DFT results

[PBEsol, with HSE06's band energies] rhombohedral NaHoSe₂ (space group R-3m), carriers: electrons: electron mobility μe along the most favorable axis, from full electron–phonon matrix elements = 55 cm²/Vs, basal-plane electron mobility (tetragonal, trigonal or hexagonal crystal) = 55 cm²/Vs, electron mobility along the c axis = 43 cm²/Vs, electron mobility weighted by the density-of-states effective mass to the power 3/2 = 70 cm²/Vs, electron transport relaxation time τe = 14 fs, absolute value of the Seebeck coefficient S at n = 10¹⁸ cm⁻³ (n-type, same model) = 490 μV K⁻¹
[PBEsol, with HSE06's band energies] K2PtH4 (space group P4/mmm), carriers: electrons: electron mobility μe along the most favorable axis, from full electron–phonon matrix elements = 110 cm²/Vs, basal-plane electron mobility (tetragonal, trigonal or hexagonal crystal) = 31 cm²/Vs, mobility of electrons along the unique axis c of a uniaxial crystal = 110 cm²/Vs, electron mobility weighted by the density-of-states effective mass to the power 3/2 = 15 cm²/Vs, electron transport relaxation time τe = 10 fs, absolute value of the Seebeck coefficient S at n = 10¹⁸ cm⁻³ (n-type, same model) = 380 μV K⁻¹
[PBEsol, with HSE06's band energies] cubic Ge₅S₆ (space group F-43m), carriers: both: electron mobility μe along the most favorable axis, from full electron–phonon matrix elements = 530 cm²/Vs, electron mobility weighted by the density-of-states effective mass to the power 3/2 = 35 cm²/Vs, electron transport relaxation time τe = 55 fs, absolute value of the Seebeck coefficient S at n = 10¹⁸ cm⁻³ (n-type, same model) = 230 μV K⁻¹, acoustic phonon contribution to electron resistivity (to the nearest 5%) = 10 %, HSE06 electron DOS effective mass = 0.16 m₀
[PBEsol, with HSE06's band energies] CuAlTeSe (space group I212121), carriers: electrons: electron mobility μe along the most favorable axis, from full electron–phonon matrix elements = 1600 cm²/Vs, electron mobility weighted by the density-of-states effective mass to the power 3/2 = 100 cm²/Vs, electron transport relaxation time τe = 160 fs, absolute value of the Seebeck coefficient S at n = 10¹⁸ cm⁻³ (n-type, same model) = 220 μV K⁻¹, acoustic phonon contribution to electron resistivity (to the nearest 5%) = 5 %, HSE06 electron DOS effective mass = 0.17 m₀
[PBEsol, with HSE06's band energies] rhombohedral TlPrTe₂ (space group R-3m), carriers: electrons: electron mobility μe along the most favorable axis, from full electron–phonon matrix elements = 58 cm²/Vs, basal-plane electron mobility (tetragonal, trigonal or hexagonal crystal) = 58 cm²/Vs, mobility of electrons along the unique axis c of a uniaxial crystal = 44 cm²/Vs, weighted electron mobility = 130 cm²/Vs, electron transport relaxation time τe = 22 fs, absolute value of the Seebeck coefficient S at n = 10¹⁸ cm⁻³ (n-type, same model) = 540 μV K⁻¹
[PBEsol, with HSE06's band energies] trigonal AlSiCN (space group P3m1), carriers: electrons: electron mobility μe along the most favorable axis, from full electron–phonon matrix elements = 440 cm²/Vs, basal-plane electron mobility (tetragonal, trigonal or hexagonal crystal) = 380 cm²/Vs, electron mobility along the c axis = 440 cm²/Vs, electron mobility weighted by the density-of-states effective mass to the power 3/2 = 260 cm²/Vs, electron transport relaxation time τe = 96 fs, absolute value of the Seebeck coefficient S at n = 10¹⁸ cm⁻³ (n-type, same model) = 430 μV K⁻¹
[PBEsol, with HSE06's band energies] Rb2PbO3 (space group Cmc21), carriers: electrons: electron mobility μe along the most favorable axis, from full electron–phonon matrix elements = 45 cm²/Vs, electron mobility weighted by the density-of-states effective mass to the power 3/2 = 12 cm²/Vs, electron transport relaxation time τe = 10 fs, absolute value of the Seebeck coefficient S at n = 10¹⁸ cm⁻³ (n-type, same model) = 370 μV K⁻¹, acoustic phonon contribution to electron resistivity (to the nearest 5%) = 5 %, HSE06 electron DOS effective mass = 0.48 m₀
[PBEsol, with HSE06's band energies] monoclinic GeBr₂ (space group P2₁/m), carriers: electrons: electron mobility μe along the most favorable axis, from full electron–phonon matrix elements = 160 cm²/Vs, electron mobility weighted by the density-of-states effective mass to the power 3/2 = 28 cm²/Vs, electron transport relaxation time τe = 12 fs, absolute value of the Seebeck coefficient S at n = 10¹⁸ cm⁻³ (n-type, same model) = 400 μV K⁻¹, acoustic phonon contribution to electron resistivity (to the nearest 5%) = 10 %, HSE06 electron DOS effective mass = 0.50 m₀
[PBEsol, with HSE06's band energies] Be4GeO6 (space group P3), carriers: electrons: electron mobility μe along the most favorable axis, from full electron–phonon matrix elements = 140 cm²/Vs, basal-plane electron mobility (tetragonal, trigonal or hexagonal crystal) = 120 cm²/Vs, electron mobility along the c axis = 140 cm²/Vs, electron mobility weighted by the density-of-states effective mass to the power 3/2 = 51 cm²/Vs, electron transport relaxation time τe = 41 fs, absolute value of the Seebeck coefficient S at n = 10¹⁸ cm⁻³ (n-type, same model) = 360 μV K⁻¹
[PBEsol, with HSE06's band energies] GaO (space group Pbca), carriers: electrons: electron mobility μe along the most favorable axis, from full electron–phonon matrix elements = 350 cm²/Vs, electron mobility weighted by the density-of-states effective mass to the power 3/2 = 37 cm²/Vs, electron transport relaxation time τe = 38 fs, absolute value of the Seebeck coefficient S at n = 10¹⁸ cm⁻³ (n-type, same model) = 290 μV K⁻¹, acoustic phonon contribution to electron resistivity (to the nearest 5%) = 0.00 %, HSE06 electron DOS effective mass = 0.29 m₀
[PBEsol, with HSE06's band energies] cubic CdZn₃Te₄ (space group P-43m), carriers: electrons: electron mobility μe along the most favorable axis, from full electron–phonon matrix elements = 1200 cm²/Vs, electron mobility weighted by the density-of-states effective mass to the power 3/2 = 48 cm²/Vs, electron transport relaxation time τe = 86 fs, absolute value of the Seebeck coefficient S at n = 10¹⁸ cm⁻³ (n-type, same model) = 200 μV K⁻¹, acoustic phonon contribution to electron resistivity (to the nearest 5%) = 5 %, HSE06 electron DOS effective mass = 0.11 m₀
[PBEsol, with HSE06's band energies] rhombohedral Zn₂Ga₃RhO₈ (space group R-3m), carriers: electrons: electron mobility μe along the most favorable axis, from full electron–phonon matrix elements = 250 cm²/Vs, basal-plane electron mobility (tetragonal, trigonal or hexagonal crystal) = 230 cm²/Vs, mobility of electrons along the unique axis c of a uniaxial crystal = 250 cm²/Vs, electron mobility weighted by the density-of-states effective mass to the power 3/2 = 40 cm²/Vs, electron transport relaxation time τe = 42 fs, absolute value of the Seebeck coefficient S at n = 10¹⁸ cm⁻³ (n-type, same model) = 290 μV K⁻¹
[PBEsol, with HSE06's band energies] trigonal BaMg₂Sb₂ (space group P-3m1), carriers: electrons: electron mobility μe along the most favorable axis, from full electron–phonon matrix elements = 120 cm²/Vs, basal-plane electron mobility (tetragonal, trigonal or hexagonal crystal) = 120 cm²/Vs, mobility of electrons along the unique axis c of a uniaxial crystal = 34 cm²/Vs, electron mobility weighted by the density-of-states effective mass to the power 3/2 = 120 cm²/Vs, electron transport relaxation time τe = 18 fs, absolute value of the Seebeck coefficient S at n = 10¹⁸ cm⁻³ (n-type, same model) = 490 μV K⁻¹
[PBEsol, with HSE06's band energies] trigonal BaZn₂P₂ (space group P-3m1), carriers: electrons: electron mobility μe along the most favorable axis, from full electron–phonon matrix elements = 87 cm²/Vs, basal-plane electron mobility (tetragonal, trigonal or hexagonal crystal) = 87 cm²/Vs, mobility of electrons along the unique axis c of a uniaxial crystal = 22 cm²/Vs, electron mobility weighted by the density-of-states effective mass to the power 3/2 = 200 cm²/Vs, electron transport relaxation time τe = 17 fs, absolute value of the Seebeck coefficient S at n = 10¹⁸ cm⁻³ (n-type, same model) = 550 μV K⁻¹
[PBEsol, with HSE06's band energies] trigonal CsSb₃O₈ (space group P-3m1), carriers: electrons: electron mobility μe along the most favorable axis, from full electron–phonon matrix elements = 51 cm²/Vs, basal-plane electron mobility (tetragonal, trigonal or hexagonal crystal) = 51 cm²/Vs, mobility of electrons along the unique axis c of a uniaxial crystal = 19 cm²/Vs, electron mobility weighted by the density-of-states effective mass to the power 3/2 = 14 cm²/Vs, electron transport relaxation time τe = 11 fs, absolute value of the Seebeck coefficient S at n = 10¹⁸ cm⁻³ (n-type, same model) = 370 μV K⁻¹
[PBEsol, with HSE06's band energies] cubic Ba₂CuBi (space group Fm-3m), carriers: electrons: electron mobility μe along the most favorable axis, from full electron–phonon matrix elements = 680 cm²/Vs, electron mobility weighted by the density-of-states effective mass to the power 3/2 = 610 cm²/Vs, electron transport relaxation time τe = 66 fs, absolute value of the Seebeck coefficient S at n = 10¹⁸ cm⁻³ (n-type, same model) = 460 μV K⁻¹, acoustic phonon contribution to electron resistivity (to the nearest 5%) = 0.00 %, HSE06 electron DOS effective mass = 0.94 m₀
[PBEsol, with HSE06's band energies] cubic SnGeBr₈ (space group F-43m), carriers: electrons: electron mobility μe along the most favorable axis, from full electron–phonon matrix elements = 77 cm²/Vs, electron mobility weighted by the density-of-states effective mass to the power 3/2 = 19 cm²/Vs, electron transport relaxation time τe = 18 fs, absolute value of the Seebeck coefficient S at n = 10¹⁸ cm⁻³ (n-type, same model) = 330 μV K⁻¹, acoustic phonon contribution to electron resistivity (to the nearest 5%) = 20 %, HSE06 electron DOS effective mass = 0.39 m₀
[PBEsol, with HSE06's band energies] LiNbO3-type ZnSnO₃, carriers: electrons: electron mobility μe along the most favorable axis, from full electron–phonon matrix elements = 260 cm²/Vs, basal-plane electron mobility (tetragonal, trigonal or hexagonal crystal) = 260 cm²/Vs, electron mobility along the c axis = 220 cm²/Vs, electron mobility weighted by the density-of-states effective mass to the power 3/2 = 29 cm²/Vs, electron transport relaxation time τe = 34 fs, absolute value of the Seebeck coefficient S at n = 10¹⁸ cm⁻³ (n-type, same model) = 260 μV K⁻¹
[PBEsol, with HSE06's band energies] molybdenite (MoS₂) (space group P6₃/mmc), carriers: electrons: electron mobility μe along the most favorable axis, from full electron–phonon matrix elements = 190 cm²/Vs, basal-plane electron mobility (tetragonal, trigonal or hexagonal crystal) = 190 cm²/Vs, mobility of electrons along the unique axis c of a uniaxial crystal = 14 cm²/Vs, weighted electron mobility = 670 cm²/Vs, electron transport relaxation time τe = 48 fs, absolute value of the Seebeck coefficient S at n = 10¹⁸ cm⁻³ (n-type, same model) = 560 μV K⁻¹
[PBEsol, with HSE06's band energies] tetragonal ZnBeS₂ (space group I-42d), carriers: both: electron mobility μe along the most favorable axis, from full electron–phonon matrix elements = 250 cm²/Vs, basal-plane electron mobility (tetragonal, trigonal or hexagonal crystal) = 250 cm²/Vs, mobility of electrons along the unique axis c of a uniaxial crystal = 130 cm²/Vs, electron mobility weighted by the density-of-states effective mass to the power 3/2 = 56 cm²/Vs, electron transport relaxation time τe = 48 fs, absolute value of the Seebeck coefficient S at n = 10¹⁸ cm⁻³ (n-type, same model) = 330 μV K⁻¹
[PBEsol, with HSE06's band energies] tetragonal BeGeN₂ (space group P-4m2), carriers: electrons: electron mobility μe along the most favorable axis, from full electron–phonon matrix elements = 810 cm²/Vs, basal-plane electron mobility (tetragonal, trigonal or hexagonal crystal) = 810 cm²/Vs, mobility of electrons along the unique axis c of a uniaxial crystal = 450 cm²/Vs, electron mobility weighted by the density-of-states effective mass to the power 3/2 = 190 cm²/Vs, electron transport relaxation time τe = 150 fs, absolute value of the Seebeck coefficient S at n = 10¹⁸ cm⁻³ (n-type, same model) = 330 μV K⁻¹
[PBEsol, with HSE06's band energies] 3C-GeC, carriers: both: electron mobility μe along the most favorable axis, from full electron–phonon matrix elements = 980 cm²/Vs, electron mobility weighted by the density-of-states effective mass to the power 3/2 = 660 cm²/Vs, electron transport relaxation time τe = 180 fs, absolute value of the Seebeck coefficient S at n = 10¹⁸ cm⁻³ (n-type, same model) = 400 μV K⁻¹, acoustic phonon contribution to electron resistivity (to the nearest 5%) = 55 %, HSE06 electron DOS effective mass = 0.77 m₀
[PBEsol, with HSE06's band energies] orthorhombic SnSe (space group Pnma), carriers: electrons: electron mobility μe along the most favorable axis, from full electron–phonon matrix elements = 300 cm²/Vs, electron mobility weighted by the density-of-states effective mass to the power 3/2 = 73 cm²/Vs, electron transport relaxation time τe = 38 fs, absolute value of the Seebeck coefficient S at n = 10¹⁸ cm⁻³ (n-type, same model) = 360 μV K⁻¹, acoustic phonon contribution to electron resistivity (to the nearest 5%) = 5 %, HSE06 electron DOS effective mass = 0.43 m₀
[PBEsol, with HSE06's band energies] AgZn2GaSe4 (space group I-4), carriers: electrons: electron mobility μe along the most favorable axis, from full electron–phonon matrix elements = 1200 cm²/Vs, basal-plane electron mobility (tetragonal, trigonal or hexagonal crystal) = 1200 cm²/Vs, mobility of electrons along the unique axis c of a uniaxial crystal = 1100 cm²/Vs, electron mobility weighted by the density-of-states effective mass to the power 3/2 = 52 cm²/Vs, electron transport relaxation time τe = 91 fs, absolute value of the Seebeck coefficient S at n = 10¹⁸ cm⁻³ (n-type, same model) = 200 μV K⁻¹
[PBEsol, with HSE06's band energies] delafossite CuGaO2 (space group R-3m), carriers: electrons: electron mobility μe along the most favorable axis, from full electron–phonon matrix elements = 300 cm²/Vs, basal-plane electron mobility (tetragonal, trigonal or hexagonal crystal) = 230 cm²/Vs, electron mobility along the c axis = 300 cm²/Vs, electron mobility weighted by the density-of-states effective mass to the power 3/2 = 82 cm²/Vs, electron transport relaxation time τe = 68 fs, absolute value of the Seebeck coefficient S at n = 10¹⁸ cm⁻³ (n-type, same model) = 340 μV K⁻¹
[PBEsol, with HSE06's band energies] rhombohedral K₂Ge₂O₃ (space group R-3m), carriers: both: electron mobility μe along the most favorable axis, from full electron–phonon matrix elements = 79 cm²/Vs, basal-plane electron mobility (tetragonal, trigonal or hexagonal crystal) = 79 cm²/Vs, mobility of electrons along the unique axis c of a uniaxial crystal = 50 cm²/Vs, electron mobility weighted by the density-of-states effective mass to the power 3/2 = 23 cm²/Vs, electron transport relaxation time τe = 21 fs, absolute value of the Seebeck coefficient S at n = 10¹⁸ cm⁻³ (n-type, same model) = 380 μV K⁻¹
[PBEsol, with HSE06's band energies] stibnite-type BiSbSe₃, carriers: electrons: electron mobility μe along the most favorable axis, from full electron–phonon matrix elements = 83 cm²/Vs, electron mobility weighted by the density-of-states effective mass to the power 3/2 = 52 cm²/Vs, electron transport relaxation time τe = 19 fs, absolute value of the Seebeck coefficient S at n = 10¹⁸ cm⁻³ (n-type, same model) = 450 μV K⁻¹, acoustic phonon contribution to electron resistivity (to the nearest 5%) = 5 %, HSE06 electron DOS effective mass = 0.88 m₀
[PBEsol, with HSE06's band energies] tetragonal AgBS₂ (space group I-42d), carriers: both: electron mobility μe along the most favorable axis, from full electron–phonon matrix elements = 320 cm²/Vs, basal-plane electron mobility (tetragonal, trigonal or hexagonal crystal) = 260 cm²/Vs, mobility of electrons along the unique axis c of a uniaxial crystal = 320 cm²/Vs, electron mobility weighted by the density-of-states effective mass to the power 3/2 = 61 cm²/Vs, electron transport relaxation time τe = 59 fs, absolute value of the Seebeck coefficient S at n = 10¹⁸ cm⁻³ (n-type, same model) = 340 μV K⁻¹
[PBEsol, with HSE06's band energies] CaGa2O4 (space group Fd-3m), carriers: electrons: electron mobility μe along the most favorable axis, from full electron–phonon matrix elements = 240 cm²/Vs, electron mobility weighted by the density-of-states effective mass to the power 3/2 = 43 cm²/Vs, electron transport relaxation time τe = 45 fs, absolute value of the Seebeck coefficient S at n = 10¹⁸ cm⁻³ (n-type, same model) = 290 μV K⁻¹, acoustic phonon contribution to electron resistivity (to the nearest 5%) = 0.00 %, HSE06 electron DOS effective mass = 0.32 m₀
[PBEsol, with HSE06's band energies] spinel ZnGa2O4 (space group Fd-3m), carriers: electrons: electron mobility μe along the most favorable axis, from full electron–phonon matrix elements = 370 cm²/Vs, electron mobility weighted by the density-of-states effective mass to the power 3/2 = 54 cm²/Vs, electron transport relaxation time τe = 61 fs, absolute value of the Seebeck coefficient S at n = 10¹⁸ cm⁻³ (n-type, same model) = 280 μV K⁻¹, acoustic phonon contribution to electron resistivity (to the nearest 5%) = 0.00 %, HSE06 electron DOS effective mass = 0.28 m₀
[PBEsol, with HSE06's band energies] pyrite-type GeO₂, carriers: electrons: electron mobility μe along the most favorable axis, from full electron–phonon matrix elements = 630 cm²/Vs, electron mobility weighted by the density-of-states effective mass to the power 3/2 = 65 cm²/Vs, electron transport relaxation time τe = 81 fs, absolute value of the Seebeck coefficient S at n = 10¹⁸ cm⁻³ (n-type, same model) = 250 μV K⁻¹, acoustic phonon contribution to electron resistivity (to the nearest 5%) = 5 %, HSE06 electron DOS effective mass = 0.22 m₀
[PBEsol, with HSE06's band energies] tetragonal B₂AsP (space group I-42d), carriers: electrons: electron mobility μe along the most favorable axis, from full electron–phonon matrix elements = 2800 cm²/Vs, basal-plane electron mobility (tetragonal, trigonal or hexagonal crystal) = 2800 cm²/Vs, weighted electron mobility = 1100 cm²/Vs, electron transport relaxation time τe = 360 fs, absolute value of the Seebeck coefficient S at n = 10¹⁸ cm⁻³ (n-type, same model) = 390 μV K⁻¹, HSE06 electron DOS effective mass = 0.66 m₀